formula & system & method & remark & result \\
\hline
Fd-3m Ge_(1−x)Si_x with x = 1.56% (6.8×10²⁰ substitutional Si atoms per cm³) & periodic arrangement of neutral dopant atoms, undoped bulk r2SCAN cell dimensions, without spin-orbit coupling, E_CBM evaluated at L & HSE06 on r2SCAN geometries & not checked against measurements & shift on doping of the lowest level into which the conduction band edge splits -0.011 eV; spectral weight of the lowest level into which the conduction band edge splits 77 %; shift on doping of the second-lowest level into which the conduction band edge splits 0.048 eV; spectral weight of the second-lowest level into which the conduction band edge splits 23 % \\
heavily bismuth-doped 3C-SiC (F-43m) with 1.56% carbon-site substitution (7.6×10²⁰ cm⁻³) & regularly spaced neutral dopants, constrained to the pristine r2SCAN cell, no SO coupling & r²SCAN & not checked against measurements & shift on doping of the lowest level into which the conduction band edge splits -0.378 eV; spectral weight of the lowest level into which the conduction band edge splits 31 %; shift on doping of the second-lowest level into which the conduction band edge splits 0.056 eV; spectral weight of the second-lowest level into which the conduction band edge splits 65 % \\
hexagonal SiC (4H, P6₃mc) containing 7.6×10²⁰ N atoms/cm³ in place of 1.56% of the Si atoms & periodically repeated neutral dopants, k site coordinated by 4 C, r2SCAN lattice constants of the pristine host, site symmetry m, no SOC & LAK on r2SCAN geometries & not checked against measurements; another form is close in energy, and other methods may prefer it & shift on doping of the lowest level into which the conduction band edge splits (majority spin) -0.134 eV; spectral weight of the lowest level into which the conduction band edge splits (majority spin) 20 %; shift on doping of the second-lowest level into which the conduction band edge splits (majority spin) 0.038 eV; spectral weight of the second-lowest level into which the conduction band edge splits (majority spin) 64 %; shift on doping of the third-lowest level into which the conduction band edge splits (majority spin) 0.124 eV; spectral weight of the third-lowest level into which the conduction band edge splits (majority spin) 9 % \\
Al-doped 4H-SiC (P6₃mc, 1.3×10²¹ cm⁻³, 2.78% of Si sites substituted) & neutral dopant in a periodic supercell, hexagonal site with 4 C neighbors, undoped r2SCAN lattice parameters, 3m site symmetry, without SOC & HSE06 on r2SCAN geometries & not checked against measurements; another form is close in energy, and other methods may prefer it & shift on doping of the lowest level into which the conduction band edge splits 0.056 eV; spectral weight of the lowest level into which the conduction band edge splits 92 %; shift on doping of the second-lowest level into which the conduction band edge splits 0.226 eV; spectral weight of the second-lowest level into which the conduction band edge splits 7 % \\
InAs (F-43m) with O on 3.7% of the As sites (6.6×10²⁰ cm⁻³) & periodic array of neutral dopants, at the undoped r2SCAN+rVV10 lattice, no spin-orbit coupling & r²SCAN & not checked against measurements; its carriers are neither clearly free nor bound; the conduction band edge is ill-defined & shift on doping of the lowest level into which the conduction band edge splits -0.748 eV; spectral weight of the lowest level into which the conduction band edge splits 54 %; shift on doping of the second-lowest level into which the conduction band edge splits 0.581 eV; spectral weight of the second-lowest level into which the conduction band edge splits 41 % \\
InP (F-43m) with O on 6.25% of the P sites (1.2×10²¹ cm⁻³) & periodic array of neutral dopants, at the undoped r2SCAN+rVV10 lattice, no spin-orbit coupling & LAK on r2SCAN geometries & not checked against measurements; its carriers are neither clearly free nor bound; the conduction band edge is ill-defined & shift on doping of the lowest level into which the conduction band edge splits -1.096 eV; spectral weight of the lowest level into which the conduction band edge splits 56 %; shift on doping of the second-lowest level into which the conduction band edge splits 0.743 eV; spectral weight of the second-lowest level into which the conduction band edge splits 31 %; shift on doping of the third-lowest level into which the conduction band edge splits 1.322 eV; spectral weight of the third-lowest level into which the conduction band edge splits 9 % \\
heavily gallium-doped 3C-SiC (F-43m) with 0.926% carbon-site substitution (4.5×10²⁰ cm⁻³) & regularly spaced neutral dopants, constrained to the pristine r2SCAN cell, no SO coupling & TASK on r2SCAN geometries & not checked against measurements & shift on doping of the lowest level into which the conduction band edge splits (minority spin) -0.042 eV; spectral weight of the lowest level into which the conduction band edge splits (minority spin) 33 %; shift on doping of the second-lowest level into which the conduction band edge splits (minority spin) 0.038 eV; spectral weight of the second-lowest level into which the conduction band edge splits (minority spin) 66 % \\
Fd-3m Ge_(1−x)Bi_x with x = 0.463% (2.0×10²⁰ substitutional Bi atoms per cm³) & periodic arrangement of neutral dopant atoms, undoped bulk r2SCAN cell dimensions, without spin-orbit coupling, E_CBM evaluated at L & r²SCAN & not checked against measurements & shift on doping of the lowest level into which the conduction band edge splits -0.082 eV; spectral weight of the lowest level into which the conduction band edge splits 23 %; shift on doping of the second-lowest level into which the conduction band edge splits -0.014 eV; spectral weight of the second-lowest level into which the conduction band edge splits 75 % \\
2H-MoSe₂ (P63/mmc) with 12.5% of the Mo atoms replaced by Nb (2.0×10²¹ cm⁻³) & bulk layered host at its undoped r2SCAN+rVV10 lattice constants, regularly spaced neutral dopants, without spin-orbit effects & r2SCAN on r2SCAN+rVV10 geometries & not checked against measurements & shift on doping of the lowest level into which the conduction band edge splits 0.077 eV; spectral weight of the lowest level into which the conduction band edge splits 81 %; shift on doping of the second-lowest level into which the conduction band edge splits 0.187 eV; spectral weight of the second-lowest level into which the conduction band edge splits 12 % \\
bulk GaAs (F-43m) in which 3.7% of the gallium sites are occupied by germanium (impurity density 8.1×10²⁰ cm⁻³) & regularly spaced neutral dopants, constrained to the pristine r2SCAN cell, no SO coupling & LAK on r2SCAN geometries & not checked against measurements; its carriers are neither clearly free nor bound; the conduction band edge is ill-defined & shift on doping of the lowest level into which the conduction band edge splits -0.418 eV; spectral weight of the lowest level into which the conduction band edge splits 37 %; shift on doping of the second-lowest level into which the conduction band edge splits 0.097 eV; spectral weight of the second-lowest level into which the conduction band edge splits 62 % \\
Te-substituted GaN (P63mc, N-site dopant fraction 6.25%, dopant concentration 2.7×10²¹ cm⁻³) & regularly spaced neutral dopants, constrained to the pristine r2SCAN cell, no SO coupling & TASK on r2SCAN geometries & not checked against measurements; its carriers are neither clearly free nor bound; the conduction band edge is ill-defined & shift on doping of the lowest level into which the conduction band edge splits -0.970 eV; spectral weight of the lowest level into which the conduction band edge splits 47 %; shift on doping of the second-lowest level into which the conduction band edge splits 0.908 eV; spectral weight of the second-lowest level into which the conduction band edge splits 38 % \\
hexagonal SiC (4H, P6₃mc) containing 7.6×10²⁰ Te atoms/cm³ in place of 1.56% of the Si atoms & neutral dopant in a periodic supercell, hexagonal site with 4 C neighbors, undoped r2SCAN lattice parameters, 3m site symmetry, without SOC & HSE06 on r2SCAN geometries & not checked against measurements; another form is close in energy, and other methods may prefer it & shift on doping of the lowest level into which the conduction band edge splits -1.393 eV; spectral weight of the lowest level into which the conduction band edge splits 8 %; shift on doping of the second-lowest level into which the conduction band edge splits -0.037 eV; spectral weight of the second-lowest level into which the conduction band edge splits 65 %; shift on doping of the third-lowest level into which the conduction band edge splits 0.038 eV; spectral weight of the third-lowest level into which the conduction band edge splits 19 % \\
hexagonal SiC (4H, P6₃mc) containing 7.6×10²⁰ N atoms/cm³ in place of 1.56% of the C atoms & r2SCAN cell dimensions of the dopant-free crystal, periodic neutral dopants, k site 4-fold coordinated by Si, local point group 3m, spin-orbit effects excluded & LAK on r2SCAN geometries & not checked against measurements; another form is close in energy, and other methods may prefer it & shift on doping of the lowest level into which the conduction band edge splits -0.276 eV; spectral weight of the lowest level into which the conduction band edge splits 28 %; shift on doping of the second-lowest level into which the conduction band edge splits -0.015 eV; spectral weight of the second-lowest level into which the conduction band edge splits 66 % \\
SiC (polytype 3C, space group F-43m, dopant As, C-site dopant occupancy 6.25%, concentration 3.0×10²¹ cm⁻³) & regularly spaced neutral dopants, constrained to the pristine r2SCAN cell, no SO coupling & HSE06 on r2SCAN geometries & not checked against measurements & shift on doping of the lowest level into which the conduction band edge splits -0.934 eV; spectral weight of the lowest level into which the conduction band edge splits 32 %; shift on doping of the second-lowest level into which the conduction band edge splits 0.033 eV; spectral weight of the second-lowest level into which the conduction band edge splits 66 % \\
SiC (polytype 3C, space group F-43m, dopant N, C-site dopant occupancy 6.25%, concentration 3.0×10²¹ cm⁻³) & regularly spaced neutral dopants, constrained to the pristine r2SCAN cell, no SO coupling & TASK on r2SCAN geometries & not checked against measurements & shift on doping of the lowest level into which the conduction band edge splits -0.392 eV; spectral weight of the lowest level into which the conduction band edge splits 32 %; shift on doping of the second-lowest level into which the conduction band edge splits -0.056 eV; spectral weight of the second-lowest level into which the conduction band edge splits 67 % \\
B-doped 4H-SiC (P6₃mc, 1.3×10²¹ cm⁻³, 2.78% of Si sites substituted) & neutral dopant in a periodic supercell, hexagonal site with 4 C neighbors, undoped r2SCAN lattice parameters, 3m site symmetry, without SOC & r²SCAN & not checked against measurements; another form is close in energy, and other methods may prefer it & shift on doping of the lowest level into which the conduction band edge splits 0.087 eV; spectral weight of the lowest level into which the conduction band edge splits 87 %; shift on doping of the second-lowest level into which the conduction band edge splits 0.285 eV; spectral weight of the second-lowest level into which the conduction band edge splits 12 % \\
heavily germanium-doped 3C-SiC (F-43m) with 1.56% carbon-site substitution (7.6×10²⁰ cm⁻³) & regularly spaced neutral dopants, constrained to the pristine r2SCAN cell, no SO coupling & HSE06 on r2SCAN geometries & not checked against measurements & shift on doping of the lowest level into which the conduction band edge splits -0.106 eV; spectral weight of the lowest level into which the conduction band edge splits 33 %; shift on doping of the second-lowest level into which the conduction band edge splits 0.028 eV; spectral weight of the second-lowest level into which the conduction band edge splits 66 % \\
bulk GaAs (F-43m) in which 3.7% of the gallium sites are occupied by silicon (impurity density 8.1×10²⁰ cm⁻³) & regularly spaced neutral dopants, constrained to the pristine r2SCAN cell, no SO coupling & LAK on r2SCAN geometries & not checked against measurements & shift on doping of the lowest level into which the conduction band edge splits -0.185 eV; spectral weight of the lowest level into which the conduction band edge splits 73 %; shift on doping of the second-lowest level into which the conduction band edge splits 0.209 eV; spectral weight of the second-lowest level into which the conduction band edge splits 26 % \\
bulk InAs (F-43m) in which 1.56% of the indium sites are occupied by germanium (impurity density 2.8×10²⁰ cm⁻³) & regular array of uncharged dopant atoms, r2SCAN+rVV10-optimized cell of the undoped host, spin-orbit effects omitted & LAK on r2SCAN geometries & not checked against measurements & shift on doping of the lowest level into which the conduction band edge splits -0.109 eV; spectral weight of the lowest level into which the conduction band edge splits 90 %; shift on doping of the second-lowest level into which the conduction band edge splits 0.608 eV; spectral weight of the second-lowest level into which the conduction band edge splits 8 % \\
ZnO (P63mc) with Sb on 2.78% of the Zn sites (1.2×10²¹ cm⁻³) & periodic array of neutral dopants, at the undoped r2SCAN lattice, site symmetry 3m, no spin-orbit coupling & TASK on r2SCAN geometries & not checked against measurements; another form is close in energy, and other methods may prefer it & shift on doping of the lowest level into which the conduction band edge splits -1.815 eV; spectral weight of the lowest level into which the conduction band edge splits 20 %; shift on doping of the second-lowest level into which the conduction band edge splits 0.318 eV; spectral weight of the second-lowest level into which the conduction band edge splits 76 % \\
2H-MoSe₂ (P63/mmc) with 6.25% of the Se atoms replaced by As (2.0×10²¹ cm⁻³) & bulk layered host at its undoped r2SCAN+rVV10 lattice constants, regularly spaced neutral dopants, without spin-orbit effects & HSE06 on r2SCAN+rVV10 geometries & not checked against measurements & shift on doping of the lowest level into which the conduction band edge splits 0.059 eV; spectral weight of the lowest level into which the conduction band edge splits 88 %; shift on doping of the second-lowest level into which the conduction band edge splits 0.142 eV; spectral weight of the second-lowest level into which the conduction band edge splits 8 % \\
InP (F-43m) with S on 3.7% of the P sites (7.3×10²⁰ cm⁻³) & periodic array of neutral dopants, at the undoped r2SCAN+rVV10 lattice, no spin-orbit coupling & r²SCAN & not checked against measurements & shift on doping of the lowest level into which the conduction band edge splits -0.146 eV; spectral weight of the lowest level into which the conduction band edge splits 92 %; shift on doping of the second-lowest level into which the conduction band edge splits 0.552 eV; spectral weight of the second-lowest level into which the conduction band edge splits 7 % \\
SiC (polytype 3C, space group F-43m, dopant Al, C-site dopant occupancy 6.25%, concentration 3.0×10²¹ cm⁻³) & regularly spaced neutral dopants, constrained to the pristine r2SCAN cell, no SO coupling & LAK on r2SCAN geometries & not checked against measurements; its carriers are neither clearly free nor bound; the conduction band edge is ill-defined & shift on doping of the lowest level into which the conduction band edge splits (minority spin) -0.407 eV; spectral weight of the lowest level into which the conduction band edge splits (minority spin) 27 %; shift on doping of the second-lowest level into which the conduction band edge splits (minority spin) 0.155 eV; spectral weight of the second-lowest level into which the conduction band edge splits (minority spin) 66 % \\
As-doped 4H-SiC (P6₃mc, 1.0×10²¹ cm⁻³, 2.08% of Si sites substituted) & r2SCAN cell dimensions of the dopant-free crystal, periodic neutral dopants, k site 4-fold coordinated by C, local point group 3m, spin-orbit effects excluded & HSE06 on r2SCAN geometries & not checked against measurements; another form is close in energy, and other methods may prefer it & shift on doping of the lowest level into which the conduction band edge splits -0.147 eV; spectral weight of the lowest level into which the conduction band edge splits 18 %; shift on doping of the second-lowest level into which the conduction band edge splits -0.062 eV; spectral weight of the second-lowest level into which the conduction band edge splits 78 % \\
S-substituted GaN (P63mc, N-site dopant fraction 6.25%, dopant concentration 2.7×10²¹ cm⁻³) & regularly spaced neutral dopants, constrained to the pristine r2SCAN cell, no SO coupling & TASK on r2SCAN geometries & not checked against measurements; its carriers are neither clearly free nor bound; the conduction band edge is ill-defined & shift on doping of the lowest level into which the conduction band edge splits -0.412 eV; spectral weight of the lowest level into which the conduction band edge splits 71 %; shift on doping of the second-lowest level into which the conduction band edge splits 1.111 eV; spectral weight of the second-lowest level into which the conduction band edge splits 22 % \\
Fd-3m Ge_(1−x)Ga_x with x = 1.56% (6.8×10²⁰ substitutional Ga atoms per cm³) & periodic arrangement of neutral dopant atoms, undoped bulk r2SCAN cell dimensions, without spin-orbit coupling, E_CBM evaluated at L & HSE06 on r2SCAN geometries & not checked against measurements & shift on doping of the lowest level into which the conduction band edge splits 0.035 eV; spectral weight of the lowest level into which the conduction band edge splits 74 %; shift on doping of the second-lowest level into which the conduction band edge splits 0.182 eV; spectral weight of the second-lowest level into which the conduction band edge splits 17 % \\
Fd-3m Ge_(1−x)C_x with x = 1.85% (8.1×10²⁰ substitutional C atoms per cm³) & periodic arrangement of neutral dopant atoms, undoped bulk r2SCAN cell dimensions, without spin-orbit coupling, E_CBM evaluated at L & LAK on r2SCAN geometries & not checked against measurements; the doped cell is a semimetal & shift on doping of the lowest level into which the conduction band edge splits -0.260 eV; spectral weight of the lowest level into which the conduction band edge splits 68 %; shift on doping of the second-lowest level into which the conduction band edge splits 0.368 eV; spectral weight of the second-lowest level into which the conduction band edge splits 30 % \\
As-doped SnO₂ (P42/mnm, 4.17% of Sn sites substituted, 1.1×10²¹ cm⁻³) & regularly spaced neutral dopants, constrained to the pristine r2SCAN cell, no SO coupling & HSE06 on r2SCAN geometries & not checked against measurements & shift on doping of the lowest level into which the conduction band edge splits -0.437 eV; spectral weight of the lowest level into which the conduction band edge splits 90 %; shift on doping of the second-lowest level into which the conduction band edge splits 2.166 eV; spectral weight of the second-lowest level into which the conduction band edge splits 8 % \\
Fd-3m Si_(1−x)Te_x with x = 0.781% (3.9×10²⁰ substitutional Te atoms per cm³) & regularly spaced neutral dopants, constrained to the pristine r2SCAN cell, no SO coupling & TASK on r2SCAN geometries & not checked against measurements & shift on doping of the lowest level into which the conduction band edge splits -0.142 eV; spectral weight of the lowest level into which the conduction band edge splits 76 %; shift on doping of the second-lowest level into which the conduction band edge splits 0.024 eV; spectral weight of the second-lowest level into which the conduction band edge splits 8 %; shift on doping of the third-lowest level into which the conduction band edge splits 0.285 eV; spectral weight of the third-lowest level into which the conduction band edge splits 13 % \\
heavily carbon-doped GaAs (F-43m, 1.4×10²¹ dopant atoms/cm³ on 6.25% of the gallium sites) & regularly spaced neutral dopants, constrained to the pristine r2SCAN cell, no SO coupling & TASK on r2SCAN geometries & not checked against measurements; its carriers are neither clearly free nor bound; the conduction band edge is ill-defined & shift on doping of the lowest level into which the conduction band edge splits (majority spin) -1.018 eV; spectral weight of the lowest level into which the conduction band edge splits (majority spin) 51 %; shift on doping of the second-lowest level into which the conduction band edge splits (majority spin) 0.703 eV; spectral weight of the second-lowest level into which the conduction band edge splits (majority spin) 43 % \\
GaAs (F-43m) with S on 1.56% of the As sites (3.4×10²⁰ cm⁻³) & periodic array of neutral dopants, at the undoped r2SCAN lattice, no spin-orbit coupling & TASK on r2SCAN geometries & not checked against measurements & shift on doping of the lowest level into which the conduction band edge splits -0.112 eV; spectral weight of the lowest level into which the conduction band edge splits 85 %; shift on doping of the second-lowest level into which the conduction band edge splits 0.210 eV; spectral weight of the second-lowest level into which the conduction band edge splits 13 % \\
β-Ga2O3 (C2/m) with Ta on 4.17% of the Ga sites (1.6×10²¹ cm⁻³) & periodic array of neutral dopants, site beside 6 O, at the undoped r2SCAN lattice, no spin-orbit coupling & HSE06 on r2SCAN geometries & not checked against measurements & shift on doping of the lowest level into which the conduction band edge splits (majority spin) -0.653 eV; spectral weight of the lowest level into which the conduction band edge splits (majority spin) 8 %; shift on doping of the second-lowest level into which the conduction band edge splits (majority spin) -0.086 eV; spectral weight of the second-lowest level into which the conduction band edge splits (majority spin) 90 % \\